Simulation summary

SiH3(NMe2) adsorbed on Ge(111), with one Cl on each top Ge atom, non-dissociative adsorption, θ = 0.80 nm⁻²; r²SCAN+rVV10; adsorbate charge state from Bader charge analysis (net charge, electron gain negative) 0.07 e; adsorbate-induced shift of the vacuum level -0.22 eV
non-crystalline In-Zn oxide of metal composition In:Zn = 1:3, Zn atom (bonded to 4 O; 3.87 Å from the defect) at an O vacancy (charge 0; the missing O was bonded to 2 In and 1 Zn; nearest metals In at 2.0 Å, In at 2.1 Å, Zn at 2.6 Å, Zn at 2.8 Å and Zn at 3.4 Å); r²SCAN (remark: not checked against measurements; a learned potential made the glass; it may ionize in a larger cell; with the core hole its sign may differ); Zn 1s XPS binding energy shift (initial-state approximation) referenced to the mean of all Zn sites in the defect-free film 0.19 eV; change in the atom's initial-state Zn 1s binding energy on introducing the defect 0.12 eV
clean NiAl(110) surface, ordered monolayer of the carboxylic acid C11H5F17O2 (R-COOH → RCOO* + ½ H2, R = 1H,1H,2H,2H-perfluorodecyl), Γ = 3.46 molecules nm⁻², 2/cell; rev-vdW-DF2 (remark: this kind of calculation missed its lab check); monolayer thickness (top atom of the uncoated surface to top atom of the molecules, excluding H) 14.4 angstrom
fluorinated rutile SnO2(110) slab with 9.3 surface F per nm², reaction Sn* + 4 F* + 4 NH3(g) → Sn vacancy + Sn(NH2)4(g) + 4 HF(g) at a top Sn atom (originally bonded to 5 O and 1 F), 1.29 nm^2 surface supercell; RPBE//r²SCAN+rVV10 (remark: r2SCAN+rVV10 missed its lab check on which materials etch; sensitive to the slab's thickness); ΔE_rxn per atom removed (overall reaction) 4.96 eV
α-SiO2 (cristobalite) (101) functionalized with 4.9 OCH3 groups per nm², etch step (*O)3Si(OCH3) + HF(g) + H2O(g) → (*O)2SiF(OCH3) + *OH + H2O(g) (HF breaking the Si-O back bond, with H2O as the proton's relay), supercell cross-section 1.63 nm²; r²SCAN+rVV10 (remark: charges from the smooth valence density); Bader charge on the reacting Si in the TS 3.25 e; Bader charge on the reacting F in the TS -0.83 e
o-Hf0.5Zr0.5O2(100)/a-SiO2 heterostructure, O atom (bonded to 2 Hf at 2.00 to 2.26 Å and 2 Zr at 2.22 to 2.28 Å; 3.2 Å from the defect's centre; 2.4 Å into the orthorhombic Hf0.5Zr0.5O2 from the interface) at an O vacancy with added F (charge +1; 0.4 Å into the orthorhombic Hf0.5Zr0.5O2 from the interface) in a stack; HSE06 ΔSCF (remark: atoms' shifts narrowly missed their lab check; one small model of the interface; the alloy is an ordered stand-in); O 1s core-level binding energy shift, referenced to the mean line inside orthorhombic Hf0.5Zr0.5O2 without the defect 0.72 eV
pre-reaction complex of the gas-phase protolysis ReF6 + (CH3)2NNH2 → Re(CH3N(CH3)NH)F5 + HF, S = 1/2; ωB97M-V//ωB97X-D3(BJ) (remark: not checked against measurements; strong spin-orbit coupling is left out); enthalpy relative to the separated reactants at 298 K -73.2 kJ/mol
H-covered GaN(000-1), reaction AlCl3(g) + H* → AlCl2* + HCl(g) (exchange with a surface group; the molecule's Cl atom bonds to the surface group's H atom, and the rest of the molecule stays on the surface) at a surface N atom, H on three top atoms in four, 1.05 nm² cell; ωB97M-V//r²SCAN+rVV10 (remark: not checked against measurements); reactant adsorption energy (negative if bound) -3.63 eV; energy of reaction between isolated reactants and isolated products -0.55 eV
2H-tungsten diselenide [P6_3/mmc, no. 194], hydrogen at an interstitial site next to a molybdenum dopant on a tungsten site, 2H polytype, at the measured lattice, charge +1, atom: W with 1 H at 1.91 Å and 6 Se at 2.52 to 2.55 Å, 1.9 Å from the defect; PBEsol ΔSCF on r²SCAN geometries (remark: such values missed their lab check, which had only other elements); W 4f core-level shift relative to the perfect crystal 0.68 eV
amorphous InGaZnO4, O atom (bonded to 1 In, 1 Ga and 1 Zn; 3.53 Å from the defect) at an O vacancy holding one H (charge -1; as H on metal; the missing O was bonded to 1 In, 2 Ga and 1 Zn; nearest metals Ga at 1.5 Å, Zn at 1.7 Å, In at 2.4 Å, Ga at 2.5 Å and Ga at 2.9 Å); LAK on r²SCAN geometries (remark: such values missed their lab check; a learned potential made the glass; it may ionize in a larger cell; metals trap two of the electrons, and in HSE06 such forms are almost never as stable as charge +1); ¹⁷O C_Q 5.23 MHz
(001) face of monoclinic HfO2, reconstructed while bare and then modified by O-to-S exchange at 2.8 per nm², recoil ejection of HfS from the surface, Hf at z_top − 1.16 Å (z_top = highest atom), HfS kicked as one unit along the outward normal with its shared ligands, bonded to the surface via 4 Hf-O, 1 Hf-S and 1 S-Hf, A = 1.06 nm², T = 0 K, 18.43 eV recoil, single trajectory, fragment = kicked atoms + ligands that went with them − any that came off; r²SCAN molecular dynamics; normal kinetic energy of the departing fragment at 14.19 fs 16.14 eV; normal kinetic energy of the departing fragment at 26.15 fs 13.43 eV; normal kinetic energy of the departing fragment at 41.77 fs 10.63 eV; normal kinetic energy of the departing fragment at 59.04 fs 8.40 eV; normal kinetic energy of the departing fragment at 77.04 fs 6.73 eV; normal kinetic energy of the departing fragment at 101.03 fs 4.51 eV
isolated Fe adatom on an unsupported hBN monolayer; HSE06 (remark: such sites, shapes and spins missed their lab check); total magnetic moment (spin only) in charge state -1 3 μB; nearest-neighbour Fe–B distance in charge state -1 2.27 angstrom; Bader (QTAIM) charge of the Fe atom, q = -1 -0.36 e
β-Si3N4(0001) with 6.0 NH2 and 6.0 NH per nm², band of the symmetric N-H stretch of hydrogen-bonded NH2 bonded to Si (one mode per cell) at the reacting site after the step N-H* + Ru(EtCp)(dmpd) → N-Ru(EtCp)* + Hdmpd (dmpd = 2,4-dimethylpentadienyl), 1.5 nm² cell; PBEsol (remark: such values missed their lab check in r2SCAN+rVV10; the product may have lower forms); harmonic frequency 3289 1/cm
gas-phase dissociative electron attachment e⁻ + Hf(OMe)4(thf) → Hf(OMe)3(thf)⁻ (as loosely held pieces) + OCH3, thf: tetrahydrofuran; ωB97M-V//ωB97X-D3(BJ) (remark: not checked against measurements); thermochemical onset at 0 K 5.02 eV
adsorbate-free anatase TiO2(101), top Ti atom (originally bonded to 5 O) carrying 4 CF3COO (the surface has 4 H on its O atoms), 1.55 nm^2 surface supercell; r²SCAN+rVV10 (remark: a state may be metastable); net Bader charge on the Ti atom 2.33 e; net Bader charge of all ligands -2.84 e; outward displacement Δz of the titanium atom 2.64 angstrom; smallest bond length linking the titanium atom to the surface 1.66 angstrom; remaining surface coordination of the Ti atom, ligands excluded 1
interstitial B at the coincidence interface of Al-terminated θ-CuAl2(001) with Ta-terminated WC-type TaN(0001), one solute atom per 1.08 nm², matched at 3:15 surface cells, rotated by 15°, TaN strained by 0.1% and -3.7%; RPBE (remark: the same calculation in r2SCAN missed its lab check; an idealized interface, with no sites tried inside the TaN; the fracture surfaces are metastable; may depend strongly on the coverage; the conductor would break within itself first); Rice-Wang change in cleavage work per impurity atom (negative when embrittling), impurity left on the CuAl2 side of the cleaved interface -0.46 eV